First-principles data

## adsorbed SiCl₂ on bare Rh(111), coverage 1.01 per nm², intact
rev-vdW-DF2 results
remark: at best metastable, as a reacted form is lower in r2SCAN+rVV10
shortest adsorbate–surface Si–Rh distance: 2.28 Å